Calculated properties

HSE06 on r2SCAN geometries predicts that an H atom (neighbours Zn at 1.70 Å (which has 3 O), In at 1.85 Å (5 O); nearest O at 2.60 and 2.61 Å; H at 2.23 Å) at an O vacancy holding two H (charge 0; as two H on metals; the missing O was bonded to 2 In and 2 Zn; nearest metals Zn at 2.1 Å, Zn at 2.2 Å, In at 2.2 Å, In at 2.5 Å and Zn at 3.5 Å) in amorphous mixed oxide of indium, gallium and zinc in the atomic proportions 1:1:2 (remark: such values missed their lab check, which had only other elements; a learned potential made the glass) has an electric quadrupole coupling constant C_Q of the ²H nucleus of 0.071 MHz and an asymmetry parameter of the nuclear quadrupole interaction of 0.19. PBE0-D3(BJ) predicts that the gas-phase reaction AlH2I → AlI + H2 (remark: not checked against measurements) has a reaction enthalpy ΔrH at T = 298 K of 69.5 kJ/mol and a ΔrS(298 K, 1 bar) of 105 J/(mol K). r2SCAN+rVV10 predicts that an unsupported 6-cation-layer ZrO2 (100) slab cleaved from the monoclinic P21/c phase (2 NH3 adsorbed on each surface per 28 Å² cell) (remark: not checked against measurements; the lowest empty level may be a vacuum state; sensitive to the arrangement of H; the k-mesh can miss a band edge) has a mean of the top- and bottom-surface EAs of 0.46 eV and a calculated bandgap (counting any surface states) of 4.1 eV. DD-PBE0 on r2SCAN geometries predicts that interstitial Mg in amorphous Al2O3 (charge state +2, EF at midgap, averaged over the lowest-energy site of each cell) (remark: not checked against measurements; a learned potential made the glass) has an insertion energy relative to an isolated Mg atom of -4.54 eV. DFT-r2SCAN predicts that an In atom (neighbours O at 2.11, 2.17, 2.23, 2.26, 2.38 and 2.61 Å; H at 1.86 Å; nearest metal Ga at 3.00 Å; 1.86 Å from the defect) at an O vacancy holding one H (charge -1; as H on metal; the missing O was bonded to 2 In and 1 Ga; nearest metals In at 1.4 Å, In at 1.9 Å, Ga at 2.2 Å, In at 3.4 Å and In at 3.4 Å) in amorphous oxide of In and Ga in the atomic ratio 2:1 (remark: such values missed their lab check, which had only other elements; a learned potential made the glass; metals trap two of the electrons, and in HSE06 such forms are almost never as stable as charge +1) has a quadrupole coupling constant C_Q of ¹¹⁵In of 240 MHz and an asymmetry parameter of the nuclear quadrupole interaction of 0.75. HSE06 ΔSCF on r2SCAN geometries predicts that a substitutional silicon dopant adjacent to hydrogen at an interstitial site in diamond (C) (charge +1, atom: Si with 4 C at 1.72 to 1.74 Å, part of the defect) (remark: such values missed their lab check; the frozen core may make Si's shifts 10 to 20% too large) has a Si 2p core-level binding energy shift relative to substitutional Si on the C site in charge state 0 of 0.96 eV. r2SCAN+rVV10 predicts that the band of the Si-H stretch of SiH2 bonded to two Ge (the higher in wavenumber of 2 such; one mode per cell) at the reacting site before the step Cl* + H* → HCl(g) (with both atoms from the first of two neighbouring top atoms that aren't dimerised (SiH-Cl and SiH-H); each site atom also has an outer H) on otherwise H-covered Ge(001)-2×1, with its top layer of Si (2.6 nm² per periodic cell) has an ω_harm of 2224 1/cm, an anharmonic frequency (Morse estimate) of 2148 1/cm and a harmonic wavenumber ν̃ of the deuterated analogue (D instead of H) of 1602 1/cm. DFT (LDA) gives wurtzite AlN alloyed with Mg at 2.08% of the metal sites and O at 2.08% of the non-metal sites (relaxed lattice parameters and positions (zero stress), one Al47MgN47O SQS, no configurational averaging) (remark: not checked against measurements) an a-axis length of 3.092 angstrom and a cell length c of 4.946 angstrom. optB86b-vdW on r2SCAN geometries gives iron diffusing by the vacancy mechanism in TiN (Fm-3m, No. 225) (Ti-site substitutional–vacancy pair, vacancy also on the Ti site) (remark: not checked against measurements) an impurity–vacancy binding energy (positive if attractive) of 0.00 eV. ωB97M-V/SMD//B3LYP-D4 gives the aqueous cleavage of the Si-N bond of Si(OH)3-N(SiH3)2 (a cluster model of silicon nitride) by HF (3 further explicit waters, etchant at 1 mol/L, associative path) (remark: this method missed its lab check) a ΔE_elec of the product complex vs. separated reactants of -81.1 kJ/mol. ωB97M-V//ωB97X-D3(BJ) predicts that the gas-phase dissociation TiCpH2 → TiH2 + Cp (remark: not checked against measurements; unsure, as CCSD(T) disagrees) has a BDE at 0 K of 4.04 eV. PBEsol on HSE06 geometries predicts that a Si dangling bond (backed by three C) (charge -1; 0.5 Å into the 4H-SiC from the interface at the Si face (0001) of 4H-SiC; nearest its centre are Si at 0.0 Å, C at 2.0 Å and C at 2.0 Å) in a stack of nitrided 4H-SiC/SiO2 stack with (0001) and (000-1) interfaces (remark: atoms' shifts narrowly missed their lab check; one small model of the interface) has an initial-state ΔBE(O 1s) due to the defect (avg. of 2 atoms, 3.4 Å from defect center) of -0.48 eV and a defect-induced initial-state O 1s CLS of a single atom at 3.5 Å from the centre of the defect of -0.46 eV. r2SCAN-D4//ωB97X-D3(BJ) gives the gas-phase dissociative ionization e⁻ + RuCp(CO) → Ru(CO)⁺ + Cp + 2 e⁻ (remark: not checked against measurements) a thermochemical threshold Eth(0 K) of 11.29 eV. ωB97M-V/C-PCM//B3LYP-D4 predicts that the splitting of Ge(OH)3-OH at its Ge-O bond by HCl with water as the solvent (3 additional explicit water molecules, 1 M preassociated etchant, associative pathway) (remark: this method missed its lab check; in ωB97M-V/SMD it lies below a neighboring minimum, so is no barrier from that side) has a relative Gibbs energy of TS2 (hydrogen transfer, 25 °C, separated reactants as zero) of 4.4 kJ/mol. RPBE//rev-vdW-DF2 gives CoH(PF3) surface species on a CoSi2(111) slab with silicon termination (remark: the same calculation in rev-vdW-DF2 missed its lab check) an E_form using solid Co and HF, PH3 and H2 gases as references of -2.73 eV. harmonic transition-state theory on rev-vdW-DF2 gives the reaction MoHCp2* → MoH(Cp)* + (Cp)* on Mo(321) (remark: this method missed its lab check on barriers) a log10 of the forward rate constant in s⁻¹ at 200 °C of 10.6, a log10 of the forward rate constant in s⁻¹ at 300 °C of 11.0, a log10 of the forward rate constant in s⁻¹ at 400 °C of 11.3 and a lg(k_rev/s⁻¹) at 300 °C, site-normalised, unit coverages of 5.1. DFT (LDA) gives layered hexagonal AlN alloyed with Ca and Ge (8.33% and 8.33% of the cation sublattice, respectively), flat layers imposed (relaxed lattice parameters and positions (zero stress), one Al40Ca4Ge4N48 SQS, no configurational averaging) (remark: not checked against measurements) an energy relative to the wurtzite phase of 205.9 meV per formula unit. RPA+rSE@PBEsol//r2SCAN+rVV10 gives HfCl4 on substrate-free monolayer h-BN (molecular adsorbate, areal density 0.74 nm⁻²) (remark: not checked against measurements) an Ead (negative values indicate attraction to the surface) of -0.40 eV. DFT-r2SCAN gives a regular O atom near the interface of amorphous Al2O3 on β-Ga2O3(-201) (3.4 Å into the amorphous Al2O3 from interface 1, total charge +1, reaction: O-H → H on another O, sought towards the channel's middle) (remark: one path at one site in one model; the reactants have a lower arrangement; not checked against measurements) a forward energy barrier of 0.23 eV and an energy of the final state relative to the initial state of 0.18 eV. r2SCAN+rVV10 predicts that a parallel bilayer of WSi2N4 on MoSi2N4 with its upper layer shifted 1/6 of the cell's long diagonal from AbBcBbA AbBcBbA stacking (sites lettered from the bottom, anions in capitals, strained to a common lattice, AbBcBbA BcCaCcB is at 1/3) (remark: not checked against measurements) has an energy relative to AbBcBbA BcCaCcB stacking of 37.92 meV per unit cell, a spacing of the atomic planes bounding the van der Waals gap of 3.253 angstrom and an electrostatic potential jump from the vacuum below to the vacuum above of 27.3 mV. LAK on r2SCAN geometries gives an H atom (neighbours Ga at 1.56 Å (which has 4 O); nearest O at 2.81 and 2.84 Å) at an O vacancy holding one H (charge -1; as H on metal; the missing O was bonded to 2 Ga and 1 Zn; nearest metals Ga at 1.9 Å, Zn at 2.5 Å, Ga at 2.9 Å, Ga at 3.1 Å and In at 3.6 Å) in amorphous InGaZnO4 (remark: such values missed their lab check, which had only other elements; a learned potential made the glass; metals trap two of the electrons, and in HSE06 such forms are almost never as stable as charge +1; includes a lasting rearrangement of the glass) an electric quadrupole coupling constant C_Q of the ²H nucleus of 0.078 MHz and an asymmetry parameter of the nuclear quadrupole interaction of 0.01. r2SCAN+rVV10 gives a slab model of the orthorhombic Pca21 HfO2 (001) surface (free-standing, 6 cation layers) (polar axis c, with 2 × (O added as a peroxide) on each face per 26 Å² cell, faces named by its polarization as cut) (remark: not checked against measurements; the film left that phase as it relaxed, and what it became depends on the search) a surface excess energy per unit area relative to the parent crystal and gaseous O2 at 0 K, averaged over both sides of 2.210 J m⁻², an energy measured from the monoclinic (P21/c) bulk and a reservoir of free O2 at 0 K of 647.2 meV per cation and a vacuum level step across the film (positive-polarization side minus negative-polarization side) of 0.00 eV. DFT-PBEsol gives AlN (wurtzite), Si content 6.25% of cation sites, compensating cation vacancies 2.08% of cation sites ((0001) film, in-plane biaxial strain -3%, a single quasi-random Al44Si3N48 configuration) (remark: not checked against measurements) a longitudinal acoustic velocity along c (open circuit) of 11.41 km/s. DFT-r2SCAN predicts that a rhenium atom occupying a silicon lattice site in alpha-quartz SiO2 (P3221, No. 154) (spin state with total moment 1 μB for defect charge 0 and 2 μB for defect charge -1, metastable form of the defect at charge -1) (remark: this method missed its lab check) has a (-/0) CTL above the VBM of 5.00 eV and a (-/0) CTL below the CBM of 1.61 eV.